Calculated properties

## Li7TaS6 (space group R3)
MACE-MPA-0 (machine-learned potential) results
remark: without LO-TO splitting
highest Γ-point phonon frequency: 399 cm^-1

## MnFe2Ni9 (space group P4/mmm), +1.5% biaxial strain in the (110) plane
MEAM (force field) results
mean atomic volume: 11.5 Å³ per atom

## SnGe (space group Pmm2, No. 25), ε_[010] = -3%, uniaxial
PBE results
density of states within about 0.2 eV of the Fermi energy: 0.099 states/eV per atom
strain energy per atom: 6.656 meV atom⁻¹
stress along the uniaxial loading direction (positive for tension): -2.292 GPa

## Nb3CN2 (space group P-6m2, No. 187), under biaxial strain of -3% in the (0001) plane
PBE results
unit cell dimension a: 2.901 Å
c: 8.699 Å
mass per unit volume: 8.346 g cm⁻³
mean distance to the closest neighbouring atom: 2.203 Å
smallest first-neighbour distance of carbon: 2.208 Å
maximum distance from C to its first-shell neighbors: 2.208 Å

## δ-tungsten mononitride (space group P-6m2, No. 187), pressure: 8 GPa
PBE results
softest optical mode frequency at q = 0 (negative if unstable): 473.9 cm^-1

## Zn2SeO (space group P3m1, No. 156)
MACE-MPA-0 (machine-learned potential) results
C44: 19.00 GPa
Poisson's ratio (Voigt–Reuss–Hill average): 0.393
aggregate compressional wave velocity VP: 4.182 km/s
shear sound speed (polycrystalline): 1.754 km/s
Debye characteristic temperature from elastic data: 226.7 K

## TiSnSe4 (space group P-3m1), +1% biaxial strain in the (0001) plane
PBE+D3(BJ) results
unit cell dimension a: 3.717 Å
c: 11.72 Å
mass per unit volume: 5.713 g cm⁻³
mean distance to the closest neighbouring atom: 2.644 Å
smallest first-neighbour distance of tin: 2.695 Å
maximum distance from Sn to its first-shell neighbors: 2.695 Å

## Al2AsSb (space group R3m, No. 160)
r²SCAN results
theoretical band gap Eg: 0.94 eV